We ran MS0 on Rb_Cs^{0} in ordered Cs0.5Rb0.5MgBi (P4mm) (relative to the pure elements, supercell of 48 atoms) (remark: doubtful: it includes the strain energy of another functional's geometry) and found that its formation energy is 0.02 eV.

When Nb_Sc in Sc2Hf2Co3 (R-3m) (1/8 substitution) is calculated with r2SCAN-L, the density of states within about 0.4 eV of the Fermi level is 0.690 states/eV per atom.

We ran DFT-r2SCAN on Au_Pd (site 2 of 4) in Pd9Cu2Bi (P4/mmm) (1/18 substitution) and found that its substitution energy is -0.13 eV.

When a (101)-oriented slab of Pt3Ga (about 9 Å thick, with nickel in place of the outermost platinum) is calculated with DFT-PBEsol, the density of states within about 0.2 eV of the Fermi level is 0.941 states/eV per atom, the spin polarisation near the Fermi level is -20.50 % and the largest spin moment on one atom is 0.455 μB.

We ran DFT-HSE06 on a Sc4Rh2AuCu(10-10) slab (R-3m) (t_film = 4.0 Å) and found that its work function is 3.07 eV.

We ran r2SCAN+SOC on an Au8Zn2Sn(1 0 0) slab (C2/m) (t_film = 21.2 Å) (remark: doubtful: it includes the strain energy of another functional's geometry) and found that its surface energy is 0.93 J/m².

We ran DD-RSH-CAM on Pb substituting for In (site 4 of 8) in In4TeSe2S (Pm) (1 in 16) (remark: doubtful) and found that its net spin moment of the cell is 0.500 μB and its largest spin moment on one atom is 0.062 μB.

When V_Pt^{0} (next to 4 Cr and 8 Pt) in YCrPt6 (P4/mmm) (32-atom simulation cell) is calculated with PBEsol+DMFT, the largest lasting moment of a d shell in the paramagnet is 3.801 μB and the largest instantaneous moment of a d shell is 3.987 μB.

We ran r2SCAN+D4 on a Sr2NF(0 0 1) slab (Fd-3m) (t_film = 5.3 Å) and found that its ionization potential is 2.31 eV.

We ran PET-OMat-S (machine-learned potential) on Pt8Te (I4/mmm) and found that its lowest optical phonon at the zone centre (negative if imaginary) is 31.41 cm⁻¹.

When W3ZrS6Te2 (Imm2) is calculated with rev-vdW-DF2 (remark: doubtful: it includes the strain energy of another functional's geometry), the formation energy is -0.86 eV per atom.

When a Bi2SbTe(10-10) slab (R-3m) (t_film = 6.6 Å) is calculated with DFT-r2SCAN, the work function is 4.51 eV.

When Sb_Se in P2Se (P21/m) (1/8 substitution) is calculated with r2SCAN+D3(BJ), the substitution energy is 0.85 eV.

When N_B in Nb3B2 (P4/mbm) (1/12 substitution) is calculated with DFT-HSE06, the substitution energy is 1.32 eV.

We ran DFT-PBEsol on P substituting for S (site 2 of 2) in Cu2B2S3Se (C2) (1 in 12) (remark: doubtful: the moment doesn't fit the electron count, so bands are partly filled on this k-mesh) and found that its net spin moment of the cell is 0.889 μB and its largest spin moment on one atom is 0.125 μB.

When Nb_Ti in Ti3Ir2Sn3 (P-62m) (1/9 substitution) is calculated with DFT-HSE06, the density of states within about 0.4 eV of the Fermi level is 0.521 states/eV per atom.

When As_O (site 1 of 2) in 9R-BaRuO3 (1/18 substitution) is calculated with BEEF-vdW, the density of states within about 0.4 eV of the Fermi level is 0.617 states/eV per atom.

When La_Ba^{0} in Ba2LaRuO6 (P-1) (30-atom simulation cell) is calculated with DFT-HSE06 (remark: not the ground state; doubtful), the calculated widest gap near the Fermi level is 0.928 eV.

When V_C^{0} in Zr4AlC2Sb (P-6m2) (32-atom simulation cell) is calculated with DFT-r2SCAN, the mean outward shift of the defect site's first shell of neighbours is 0.073 Å and the largest shift of a host atom is 0.116 Å.

When ordered Al0.25Ga0.75SF (P3m1) is calculated with PBEsol+D3(BJ) (remark: doubtful: it includes the strain energy of another functional's geometry), the energy of mixing from GaSF and AlSF in the P3m1 structure is 0.441 meV/atom.

When a (100)-oriented slab of SrRhZn (~9 Å thick, indexed on the ordered crystal's axes, outermost Rh replaced by Co) is calculated with HSE12s, the work function is 3.00 eV.

We ran PBEsol+DMFT on Sr3RuSb2O6 (P-3m1) and found that its largest lasting moment of a d shell in the paramagnet is 0.076 μB, its largest instantaneous moment of a d shell is 1.033 μB and its mass enhancement of the quasiparticles is 1.047.

We ran EV93 on SrAg2GeS4 (I222) and found that its onset of strong absorption (10 per μm) is 2.852 eV, its reflectance at 589 nm is 21.54 %, its refractive index at 589 nm is 2.732, its extinction coefficient at 589 nm is 0.012, its refractive index at 193 nm is 2.210 and its extinction coefficient at 193 nm is 1.681.

We ran DFT-r2SCAN on V_S^{0} in PdGeS (Pca21) (relative to the pure elements, supercell of 24 atoms) and found that its formation energy is 2.34 eV.